Simulation summary

compound & symmetry & case & functional & remark & result \\
\hline
amorphous InGaZnO$_{4}$ bearing 6.9 OH groups per square nanometer & - & surface O atom (bonded to Zn and Ga, and to Ga of the adsorbate; 0.6 Å below the adsorbate-free surface's top heavy atom) beside the adsorbed product of the step O-GaMe2* + H2O → O-GaMe(OH)* + CH4 (earlier: GaMe3 binds at O-H and loses Me as CH4), areal coverage of 0.86 per square nanometer & r2SCAN on r2SCAN+rVV10 geometries & one small patch, and a learned potential made the glass; the surface is metastable, as it has a lower form; the product may have lower forms & ground-state QTAIM charge of O -1.28 e; final-state partial charge on O from Bader analysis, including the charge of the core hole -0.78 e \\
methylated amorphous SiO$_{2}$ with 2.8 × 10¹⁴ Si-CH$_{3}$/cm² and 1.4 × 10¹⁴ OH/cm² (SiOCH model) & - & reaction O-H* + Ru(tmm)(CO)3 → O-Ru(CO)3(tmm·H)* (Ru(tmm)(CO)3 = tricarbonyl(trimethylenemethane)ruthenium) at a full inhibitor layer of HCOOH (bound by HCOOH + OH* → CHO2* + H2O; 1.4 per nm²), less one molecule per cell,, 1.45 nm² supercell, gas pressure 10 Pa & transition-state theory on rev-vdW-DF2//r2SCAN+rVV10 & not checked against measurements; one patch of a glass that a learned potential made; the product can fall back, so it assumes a further step that takes 1 s; the slab may have a lower form; with estimated vibrations & common logarithm of the net per-site reaction rate in s⁻¹ at 150 °C, competition from other reactions ignored -29.0; common logarithm of the net per-site reaction rate in s⁻¹ at 250 °C, competition from other reactions ignored -26.1; common logarithm of the net per-site reaction rate in s⁻¹ at 350 °C, competition from other reactions ignored -24.1 \\
clean (111) surface of copper & - & reaction [C2H5O]* + Ru(EtCp)2 → EtCp* + [C2H5O]Ru(EtCp) (Ru(EtCp)2 = bis(ethylcyclopentadienyl)ruthenium) at a full inhibitor layer of ethanol (bound by EtOH → C2H5O* + ½ H2; 4.7 per nm²), less one molecule per cell,, 1.48 nm² supercell, gas pressure 10 Pa & transition-state theory on optB88-vdW//r2SCAN+rVV10 & not checked against measurements; a lower path may exist; an inhibitor lifts off the surface, over an unknown barrier; from a constrained structure, not a true saddle; with estimated vibrations & log10(k/s⁻¹) from the adsorbed state at 250 °C -9.1 \\
P_Si defect in the first atomic layer of Si-terminated t-WSi$_{2}$(112) & - & - & RPBE on rescaled rev-vdW-DF2 geometries & the same calculation in rev-vdW-DF2 missed its lab check on pure metals & substitution energy of P for Si (P referenced to gas-phase PH$_{3}$ minus 3/2 H$_{2}$, Si to solid Si) -0.25 eV; ΔE$_{seg}$ (this site minus the equivalent site at 4.4 Å depth) -0.49 eV \\
interstitial H in amorphous In-Ga-Zn oxide (In:Ga:Zn = 1:1:4) & - & mean over sites & HISS & a learned potential made the glass; not checked against measurements & minimum one-hop energy barrier, proton to another O atom, q = +1 0.69 eV \\
clean Si(001)-2×1 & - & band of the Si-H stretch of SiH2 bonded to C and Si (2 modes per cell) at the reacting site after the step SiH3CH3(g) → SiH2CH3* + H* (at the two atoms of one dimer (bare Si and bare Si)), 2.4 nm² cell & rev-vdW-DF2 & the product may have lower forms & harmonic vibrational frequency (intensity-weighted average) 2104 cm-1 \\
freestanding (101)-oriented tetragonal HfO$_{2}$ (P42/nmc) thin film with a thickness of 8 cation layers & - & indexing cell: 3.6 × 3.6 × 5.2 Å, surface substitution: O → 2 F, count on each face: 4 per 45 Å² cell & LDA on r2SCAN+rVV10 geometries & not checked against measurements & bulk energy of the parent phase with respect to monoclinic P21/c bulk 114.6 meV per cation \\
the gas-phase dissociative electron attachment e⁻ + TiCl3(NH2) → TiCl3 + NH2⁻ & - & - & B2GP-PLYP-D3(BJ)//ωB97X-D3(BJ) & not checked against measurements & thermochemical reaction threshold ΔE(0 K) 2.87 eV \\
gas-phase dissociation ScCl3(NHMe2) → ScCl3 + HNMe2 & - & - & PBE0-D3(BJ)//ωB97X-D3(BJ) & not checked against measurements & BDE at 0 K 1.79 eV \\
reaction Pt(CH3C(O)CHC(CH2)O)(acac)* → Pt(acac)* + CH3C(O)CHC(CH2)O* on Si-terminated PtSi(011) (axes b < a < c) & - & acac: acetylacetonate & harmonic transition-state theory on r2SCAN+rVV10//rev-vdW-DF2 & the same calculation in rev-vdW-DF2 missed its lab check on barriers; the barrier may be far too high, as the path may not begin at the reactant's lowest pose & log10(k$_{1}$/s⁻¹), forward step, T = 200 °C 8.2; log10(k$_{1}$/s⁻¹), forward step, T = 300 °C 9.1; log10(k$_{1}$/s⁻¹), forward step, T = 400 °C 9.8; log10 of the backward rate constant in site⁻¹ s⁻¹ at 300 °C and unit coverages -1.8 \\
amorphous In-Ga-Zn oxide (In:Ga:Zn = 1:1:2) & - & Zn atom (bonded to 4 O at 1.91 to 2.05 Å), defect-free, quenched sample 5 & HSE06 on r2SCAN geometries & such values missed their lab check; a learned potential made the glass; the sign means little, as η is near 1 & ⁶⁷Zn quadrupole coupling C_Q (eQV_zz/h) -10.7 MHz \\
adsorbate-free anatase TiO$_{2}$(101) & - & ordered monolayer of the amine C18H39N (R-NH2 → RNH2*, R = octadecyl), molecular coverage 3.45 nm⁻², 2 per periodic cell & r2SCAN+rVV10 on rev-vdW-DF2 geometries & this kind of calculation missed its lab check; such changes were mostly too negative & Φ$_{coated}$ − Φ$_{uncoated}$ (step in E$_{vac}$ at zero band bending) -2.21 eV \\
aqueous species ZrCl$_{2}$(H$_{2}$O)$_{6}$²⁺ & - & singlet complex with a dodecahedral structure & ωB97M-V/SMD//B3LYP-D4 with no outer waters & - & E$_{HOMO}$ -10.788 eV; orbital energy of the possibly diffuse LUMO -0.107 eV; solvation free energy (continuum model) -1040.3 kJ mol⁻¹; dipole moment μ about the centre of mass 23.17 D \\
AlN(10-10) with 1 ML NH$_{2}$ atop surface Al and 1 ML H atop surface N (one per site) & - & band of the Al-N stretch of NH2 bonded to Al (mixed with the motion of the slab's own bonds; 2 modes per cell) at the reacting site before the step N-H* + SiMe3(NMe2) → N-SiMe3* + HNMe2, 0.9 nm² surface cell & PBEsol & - & mean internuclear distance r of the bonds taking part in the stretch 1.843 Å \\
gas-phase dissociation GaCl2(NEt2)⁺ → GaCl2⁺ + NEt2 & - & - & ωB97M-V//ωB97X-D3(BJ) & not checked against measurements & E$_{diss}$ at 0 K 3.15 eV \\
Fe on In's site near the interface of amorphous Al2O3 on bixbyite In2O3(001) & - & 3.7 Å into the bixbyite In2O3 from interface 1 & HISS & one site in one model; shallow levels aren't counted & ground-state defect charge q for ε$_{F}$ at the valence-band maximum of In$_{2}$O$_{3}$ (bixbyite) 1 e; energetically favoured charge state with the Fermi level at the CB edge of bixbyite-phase In$_{2}$O$_{3}$ 0.00 e \\
bare TiN(100) slab & - & reaction InMe3 → C3H8In* + H* (by C-H scission, on the surface's metal atoms; InMe3 = trimethylindium), surface cell area 1.16 nm² & optB88-vdW//r2SCAN+rVV10 & not checked against measurements & final-state energy with products adsorbed, relative to reactants at infinite separation -0.25 eV \\
amorphous phase of In-Ga-Zn-O with 2:1:2 cation stoichiometry & - & random O atom, free of defects & r2SCAN with a full core hole & such values missed their lab check; a learned potential made the glass & ⟨E$_{onset}$⟩ of O K-edge XAS over the 5 sites bound to 2 In and 2 Zn (σ = 0.25 Mb, 1 eV smearing, energy scale set by the measured ZnO peak) 531.89 eV; ⟨E$_{onset}$⟩ of O K-edge XAS over the 4 sites bound to 3 In and 1 Zn (σ = 0.25 Mb, 1 eV smearing, energy scale set by the measured ZnO peak) 531.57 eV; O K-edge XAS onset energy averaged over the 4 sites coordinated by 1 In, 1 Ga and 1 Zn (at a cross section of 0.25 Mb, broadened by 1 eV, aligned to the experimental ZnO peak) 532.01 eV; normalized first moment of the O K-edge absorption spectrum over 528–548 eV (1 eV broadening, calibrated to the measured ZnO peak, 32-site average) 538.48 eV; O K-edge NEXAFS centroid position over 528–548 eV, lowest among 32 sites, after broadening by 1 eV and aligning to the peak measured for ZnO 537.98 eV; highest O K-edge XAS centroid among 32 sites (528–548 eV window, 1 eV broadening, aligned to the experimental peak of ZnO) 539.05 eV \\
Zn at the Σ13 (31-40)[0001] symmetric tilt grain boundary in hcp Ru & - & substituting for Ru 2.2 Å from the boundary plane, one solute atom per 0.83 nm² & r2SCAN & this method missed its lab check & segregation energy relative to a substitutional site in bulk Ru (negative = favorable segregation) -0.36 eV \\
ordered Hf$_{0.5}$Zr$_{0.5}$O$_{2}$ & Pc & iron dopant on a hafnium site (Fe$_\text{Hf}$), polar orthorhombic phase, Hf and Zr in alternate (001) planes, charge +2, spin 2, about C1 symmetry, nucleus: Fe with 6 O at 1.79 to 1.94 Å, part of the defect and with the most spin & HSE06 & transition-metal guests' couplings missed their lab check; a lower, rearranged state exists; the ground state is unsure; the orbital term is left out, and may be large & isotropic ⁵⁷Fe hyperfine coupling constant A$_{iso}$ -11.7 MHz; axial component T of the ⁵⁷Fe hyperfine tensor (A∥ = a$_{iso}$ + 2T) -0.79 MHz \\
a-CaMgSi$_{2}$O$_{6}$ & - & reaction Si-O + H2O → Si-OH + H-O of one molecule with one Si-O bond, scission of one typical 1.59 Å bond, first shell of attacked Si: 4 O, of departing O: 1 Si + 2 Ca, O-centered angles involving this bond 129° and 130° & rev-vdW-DF2 on r2SCAN+rVV10 geometries & not checked against measurements; a learned potential made the glass; other bonds change too; the search is unsure in glasses with a metal & relative energy ΔE of the reactant complex (free gas + empty glass = 0) -0.65 eV \\
gaseous PdH2 & - & name: palladium dihydride & ωB97M-V without VV10//ωB97X-D3(BJ) & a species has a lower, rearranged form & μ 1.27 D \\
reaction Ni(dmap)* → Ni(CH3N(CH3)CH2C(CH3)O)* + H* on Ni(111) & - & dmap: 1-dimethylamino-2-propoxide & optB88-vdW//rev-vdW-DF2 & this method puts whole depositions too far uphill & reaction energy E$_{rxn}$, non-interacting separate adsorbates 0.17 eV \\
AlTi & P4/mmm & superlattice intrinsic stacking fault on (111), fault vector 1/6[11-2], 2% in-plane biaxial compressive strain & r2SCAN & this method missed its lab check; a lower, probably false magnetic state was set aside & fault energy per unit area 211 mJ/m² \\